Q: What does DFT (r2SCAN) give for the (001) surface of V4GaS8 (F-43m) (14.4 Å film)?
A: The magnetic moment per atom is 0.4 μB/atom.